Calculated properties

HSEsol run on K2TeCl6 (space group P21/c) finished: calculated minimum direct band gap = 3.73 eV, calculated band-gap energy (incl. SOC) = 3.37 eV, crystal density = 2.60 g/cm³, formation energy ΔE_cp relative to the most competing phases = -46 meV/atom; vs lab value: K2TeCl6 (phase not stated): density 2.645 g/cm³
HSE06 run on Ca2MgN2 (space group No. 139) finished: calculated minimum direct band gap = 0.39 eV
HSE06 run on RbNiO2 (space group No. 63) finished: calculated minimum direct band gap = 2.92 eV
HSE06 run on LaSb2O5N (space group No. 8) finished: calculated minimum direct band gap = 3.97 eV, crystal density = 6.17 g/cm³, formation energy ΔE_cp relative to the most competing phases = 175 meV/atom